Calculated properties

Crystal; Space group; Case; Theory; Remark; Result
Rh; Fm-3m; cleavage through a sheet of interstitial C in the (111) plane, 4.0 C per nm² or 1 per 4 primitive cells of the plane, neutral cell, cut between atomic planes 2.19 Å apart; r2SCAN meta-GGA; r2SCAN probably overstates the clean faces' magnetism; "cleavage stress σ at an opening of 0.25 Å (unrelaxed) 28.6 GPa; cleavage stress σ at an opening of 0.45 Å (unrelaxed) 34.6 GPa; cleavage stress σ at an opening of 0.49 Å (unrelaxed) 34.7 GPa; cleavage stress σ at an opening of 0.65 Å (unrelaxed) 33.0 GPa; cleavage stress σ at an opening of 0.9 Å (unrelaxed) 26.7 GPa; cleavage stress σ at an opening of 1.4 Å (unrelaxed) 13.3 GPa"
Cu; Fm-3m; cleavage through a sheet of Ag on Cu sites in the (111) plane, 9.04 Ag per nm² or 1 per 2 primitive cells of the plane, neutral cell, cut between atomic planes 2.06 Å apart; r2SCAN meta-GGA; -; "cleavage stress σ at an opening of 0.25 Å (unrelaxed) 15.1 GPa; cleavage stress σ at an opening of 0.45 Å (unrelaxed) 17.8 GPa; cleavage stress σ at an opening of 0.65 Å (unrelaxed) 17.0 GPa; cleavage stress σ at an opening of 0.9 Å (unrelaxed) 14.4 GPa; cleavage stress σ at an opening of 1.4 Å (unrelaxed) 8.76 GPa; cleavage stress σ at an opening of 2.2 Å (unrelaxed) 3.32 GPa"